Computed values

Calculations on NiAs-type SnCu (P63/mmc) (-1.2% biaxial strain in the (10-10) plane) with HSE03 yield a calculated band gap of 0.0 eV.